DFT results

Al2As3GaInSb (Pm), at 3 GPa
functional: DFT-PBEsol
maximum first-shell Al–neighbour separation r_max: 2.563 angstrom
ΔV/V: -4.347 %

AsO4Ta (Cmmm)
functional: DFT-PBE
average volume per atom: 12 Å3/atom